Calculated properties

Task: estimate the binary-encounter-Bethe (BEB) theory on G0W0 levels//ωB97X-D3(BJ) result for gaseous Zn(EtCp) (name: (ethylcyclopentadienyl)zinc) (remark: not checked against measurements).
Answer: position of the maximum in the electron ionisation cross-section 74 eV

Q: What does binary-encounter-Bethe (BEB) theory on G0W0 levels//ωB97X-D3(BJ) give for gaseous InMe(OSiMe3) (name: methyl(trimethylsiloxo)indium) (remark: not checked against measurements)?
A: The position of the maximum in the electron ionisation cross-section is 72 eV.